Simulation summary

- Al6Fe3MoSi2 (R-3m): r²SCAN largest atomic moment 1.64 μB, magnetisation 0.00 T, size of the spin polarisation at Fermi level 0.00 %, lead of parallel spins over the best other order -87 meV per magnetic atom